Computed values

[r2SCAN+D3(BJ)] SnF2Br2 (Cmmm), under biaxial strain of +2.4% in the (010) plane: mean biaxial stress (tension positive) = 2.632 GPa
[DFT (PBEsol)] ilmenite CdSnO3 (R-3), +4.5% biaxial strain in the (11-20) plane, other dimensions held: mean biaxial stress (tension positive) = 10.98 GPa